DFT results

the vapor-phase conversion of Nb(CH3)3Cl2 and Si2H6 into NbH(CH3)3Cl and SiH3SiH2Cl by exchange of ligands was studied in r²SCAN-D4//ωB97X-D3(BJ) (remark: not checked against measurements), where its Δ‡H at 298 K (singlet PES, referenced to separated reactants) equals 95.2 kJ/mol.
Within DFT-r2SCAN, ruthenium substituting for aluminum (RuAl) in corundum (aluminium oxide) (N↑ − N↓ equivalent to 1 μB at q = 0 and 0 μB at q = -1) (remark: from an extrapolated curve; such barriers missed their lab check, and real ones can be far lower) is found to have a classical barrier to hole trapping by the defect in charge state -1, from configuration-coordinate curves of 1.63 eV.
The band of the Si-O stretch of OH bonded to Si (mixed with the motion of the slab's own bonds; the higher in wavenumber of 2 such; one mode per cell) at the reacting site after the step O-H* + HfCp(NMe2)3 → O-Hf(C5H5)(NMe2)2* + HNMe2 on α-cristobalite SiO2(101) with a single-silanol density of 4.9 nm⁻² (1.6 nm² surface cell) was studied in DFT-PBEsol (remark: the product may have lower forms), where its average length of the bonds undergoing the stretching vibration equals 1.612 Å.
Within DFT-r2SCAN, a Zn atom (bonded to 4 O; 2.32 Å from the defect) at interstitial H (charge -1; as a hydroxyl; nearest metals Zn at 2.3 Å, In at 2.5 Å, Zn at 2.5 Å, In at 2.6 Å and Ga at 2.7 Å) in amorphous In-Ga-Zn-O (In:Ga:Zn = 2:1:2) (remark: not checked against measurements; a learned potential made the glass; it may ionize in a larger cell; metals trap two of the electrons, and in HSE06 such forms are almost never as stable as charge +1; includes a lasting rearrangement of the glass; without the cell's charged background, about 0.2 eV higher per unit of positive charge; with the core hole its sign may differ) is found to have a Zn 1s BE shift (initial state only) vs. mean Zn BE of the defect-free film of 0.02 eV and an initial-state contribution to the Zn 1s binding energy shift, referenced to the same atom with no defect present of 0.12 eV.
Y substituting for Ga at an extrinsic stacking fault (ESF) on (111) in cubic gallium monoarsenide (GaAs) (#216) (net charge 0 e) was studied in HSE06 on r²SCAN geometries (VASP) (remark: not checked against measurements), where its segregation energy at the site closest to the fault plane (negative = bound) equals -0.115 eV.
Within r²SCAN+rVV10//rev-vdW-DF2, the reaction Pt(MeCp)(CH3)3* → Pt(cyclo[C(CH2)CHCHCHCH])(CH3)3* + H* on Si-terminated PtSi(011) (axes b < a < c) (remark: the same calculation in rev-vdW-DF2 missed its lab check) is found to have an E_a from the adsorbed reactant of 0.82 eV and an energy of the activated complex relative to the reactant in the gas phase of -0.44 eV.
the reaction N2* → 2 N* on Mo(110) precovered with 10.7 O per nm² (1.12 nm² cell) was studied in rev-vdW-DF2 (remark: the layer has a lower arrangement that the search missed; the barrier may be far too high, as the path may not begin at the reactant's lowest pose; the layer rearranges into a higher form than its reference, and a lower one may exist), where its TS bond distance of the cleaving N–N bond equals 1.71 Å, its rigid-slab imaginary frequency at the first-order saddle point, given as a positive number equals 549 cm^-1, its net atomic Bader charges summed over the adsorbate in the transition state equals -1.74 e and its zero-point energy correction to the forward activation energy equals -0.06 eV.
An In atom (neighbours O at 2.15, 2.16, 2.16, 2.28 and 2.35 Å; H at 1.93 Å; nearest metal Ga at 3.14 Å; 1.93 Å from the defect) at an O vacancy holding two H (charge +2; as one H on metal and a hydroxyl; the missing O was bonded to 4 In; nearest metals In at 2.1 Å, In at 2.3 Å, In at 2.6 Å, In at 2.6 Å and In at 3.3 Å) in amorphous In-Ga-Zn-O (In:Ga:Zn = 4:2:3) was studied in HSE06 on r²SCAN geometries (remark: such values missed their lab check, which had only other elements; a learned potential made the glass), where its C_Q(¹¹⁵In) equals 204 MHz and its EFG asymmetry parameter η equals 0.85.
Within r²SCAN+rVV10, the etch step (*Ge)SiH2F + H2O(g) → *GeH + SiH2F(OH)(g) (H2O breaking the last Si-Ge back bond) on hydrogen-terminated germanium (111) with one Ge-H bond per top-layer atom (cell area 1.25 nm²) (remark: not checked against measurements) is found to have a pre-reaction adsorption energy (negative = favorable) of -0.32 eV, a reaction energy from separated reactants to separated products of -0.75 eV, an energy of the adsorbed products relative to the separated reactants of -0.95 eV and a desorption energy of the gas-phase product of 0.20 eV.
Ga on Si's site next to interstitial C in diamond cubic Si (Fd-3m) (charge 0, spin 1/2, about C2v symmetry, nucleus: Si with 1 Ga at 2.32 Å and 3 Si at 2.33 to 2.34 Å, 3.51 Å from the atom with the most spin, mean of 2 alike) was studied in r²SCAN on HSE06 geometries (remark: the isotropic part lacks core polarization), where its isotropic hyperfine constant a(²⁹Si) equals -42.8 MHz and its anisotropic part b of the silicon-29 hyperfine interaction (where A∥ = a + 2b) equals -4.57 MHz.
Within HSE06-D3(BJ)//r²SCAN+rVV10 with a CCSD(T) cluster correction, the etch step (*Ge)(*GeH)(*Si)Si(OH) + HF(g) → (*Ge)(*GeH)(*Si)SiF + H2O(g) (HF replacing OH) on OH/H-terminated Si0.5Ge0.5(100) (OH on Si and H on Ge in each dimer, alternating sides of the row) (Si site with initial bond lengths Si–O 1.66 Å, Si–Si 2.36 Å, Si–Ge 2.40 and 2.47 Å, cleavage of the 1.66 Å bond, 1.22 nm² surface cell) (remark: r2SCAN+rVV10 missed its lab check on barriers; one random arrangement of the alloy) is found to have an E(TS) − E(adsorbed reactants) of 1.30 eV, an energy of the transition state with respect to the infinitely separated reactants of 0.70 eV and a reverse activation barrier with respect to the adsorbed final state of 1.36 eV.
A Zn atom (bonded to 4 O; 3.63 Å from the defect) at an O vacancy holding one H (charge -1; as H on metal; the missing O was bonded to 1 In, 1 Ga and 1 Zn; nearest metals Ga at 1.4 Å, In at 1.7 Å, Zn at 2.2 Å, Zn at 3.3 Å and In at 3.5 Å) in a-InGaZnO4 was studied in DFT-r2SCAN (remark: such values missed their lab check; a learned potential made the glass; metals trap two of the electrons, and in HSE06 such forms are almost never as stable as charge +1), where its zinc-67 quadrupolar coupling C_Q equals -22.4 MHz and its EFG asymmetry parameter η equals 0.36.
The reaction OH* + Hacac → acac* + H2O (Hacac = acetylacetone (enol)) on disordered RuO2 layer on Ru(0001), with 3.8 OH per nm² (a model of ruthenium's native oxide) (1.57 nm² cell) was studied in r²SCAN+rVV10 (remark: an unconfirmed saddle; one patch of a glass that a learned potential made), where its H–O separation at the saddle point for the bond that forms equals 1.68 Å, its Ru–O separation at the saddle point for the bond that forms equals 2.45 Å, its O–H separation at the saddle point for the bond that breaks equals 1.00 Å, its Ru–O separation at the saddle point for the bond that breaks equals 1.92 Å and its TS imaginary frequency (lower bound) equals 32 cm^-1.
Within r²SCAN+rVV10, ZrO2 in the tetragonal P42/nmc structure with Ba replacing 3.12% of the cations, charge-balanced by vacancies on 1.56% of the O sites (Zr31BaO63 SQS supercell, one configuration, matched to the polar phase's (001) plane at 0% biaxial strain, own lowest-energy orientation) is found to have a volume per cation of 34.21 Å3 and a mean in-plane stress (tensile positive) of 0.3 GPa.
Within transition-state theory with Eckart tunneling on r²SCAN-D4//ωB97X-D3(BJ), the gas-phase reaction SiCl3(CH2CH2CH3) + SiH(OSiH3)3 → SiHCl2(CH2CH2CH3) + SiCl(OSiH3)3 (second reactant: a molecular model of a hydride; surface modeled: silica) (remark: not checked against measurements) is found to have a base-10 logarithm of the limiting high-pressure rate constant k_∞ in cm³ molecule⁻¹ s⁻¹ at 100 °C of -39.6, a base-10 logarithm of the limiting high-pressure rate constant k_∞ in cm³ molecule⁻¹ s⁻¹ at 200 °C of -34.7, a base-10 logarithm of the limiting high-pressure rate constant k_∞ in cm³ molecule⁻¹ s⁻¹ at 300 °C of -31.5 and a base-10 logarithm of the limiting high-pressure rate constant k_∞ in cm³ molecule⁻¹ s⁻¹ at 400 °C of -29.2.
Within CCSD(T)//ωB97X-D3(BJ), electron-impact ion-pair formation from gas-phase GeO(OH) giving Ge(OH)⁺ and O⁻ (remark: not checked against measurements) is found to have an E_th (thermochemical, 0 K) of 9.60 eV.
Within r²SCAN-D4//ωB97X-D3(BJ), the gas-phase dissociative ionization e⁻ + AlCl2(NMe3) → AlCl2 + NMe3⁺ + 2 e⁻ (remark: not checked against measurements) is found to have an E_th (thermochemical, 0 K) of 8.88 eV.
Within DFT-PBEsol, boron-doped wurtzite Al0.75Sc0.25N (8.33% of cation sites) ((0001) thin film under +2% biaxial strain, one quasirandom Al32Sc12B4N48 supercell) (remark: not checked against measurements) is found to have a unit-cell parameter a of 3.275 Å and a c-axis length of 4.833 Å.
MgAl2 (I41/amd) ((111) top surface, current along [1-10], single crystal with fully diffuse surfaces) was studied in r²SCAN + a Boltzmann size-effect model (remark: not checked against measurements; its bulk resistivity comes from a calculation that missed its lab check), where its resistivity of a 5 nm wide square wire at 295 K equals 18.9 micro-ohm cm, its resistivity of a 10 nm wide square wire at 295 K equals 12.3 micro-ohm cm and its resistivity of a 20 nm wide square wire at 295 K equals 8.80 micro-ohm cm.
the reaction Al(C2H5)2(EtCp)* → Al(C2H5)(EtCp)* + C2H5* on Al/Ni-terminated NiAl(110) was studied in rev-vdW-DF2 (remark: this method missed its lab check; a bond is so stretched that an adsorbate may be little more than its pieces; the path may not begin at the reactant's pose), where its E_a from the adsorbed reactant equals 0.23 eV.
Migration of the carbon interstitial in cubic metallic rhodium (Rh) (#225) (at the highest-energy saddle point for 3D diffusion, C coordinated by 4 Rh) was studied in DFT-r2SCAN, where its lower vibrational energy ħω of C perpendicular to the migration path (host atoms fixed) equals 97 meV and its higher C vibrational frequency ħω normal to the jump path in a rigid host lattice equals 97 meV.
Within rev-vdW-DF2, solid La(C13H23)3 (C13H23 has SMILES C=C(C=C([CH2-])C(C)(C)C)C(C)(C)C) (molecular crystal, space group P-1, 2 formula units per primitive cell) is found to have a density ρ of 1.210 g/cm^3.
the gas-phase reaction TiF(OH)3 → Ti(OH)3 + F was studied in a collision-limit estimate on ωB97M-V//PBE0-D3(BJ) (remark: not checked against measurements), where its log₁₀ of the upper-bound high-pressure-limit rate coefficient in s⁻¹ at 200 °C equals -43.3, its log₁₀ of the upper-bound high-pressure-limit rate coefficient in s⁻¹ at 300 °C equals -32.7 and its log₁₀ of the upper-bound high-pressure-limit rate coefficient in s⁻¹ at 400 °C equals -25.3.
Within r²SCAN+rVV10, ZrO2 in the antipolar orthorhombic phase, space group Pbca (No. 61) (epitaxially strained to the (111) plane of the polar phase at +3% biaxial strain, in its own lowest-energy orientation) (remark: not checked against measurements) is found to have a smallest of the three pseudocubic lattice parameters of 5.109 Å, an intermediate pseudocubic lattice constant of 5.140 Å and a largest pseudocubic lattice parameter of 5.327 Å.